Calculations on Hf-site Mn in monoclinic HfO2 (q = +2, S = 5/2, approximately C1 symmetry) with PBEsol on HSE06 geometries yield a sum of Hf atomic spin populations of -0.03 electrons, a sum of Mn atomic spin populations of 2.72 electrons and a sum of O atomic spin populations of 2.31 electrons.